Simulation summary

Formula; Space group; Functional; Average distance d_avg from Nb to the 12 nearest atoms [Å]
Ti2Nb4Ni9; Cm; r2SCAN; 2.674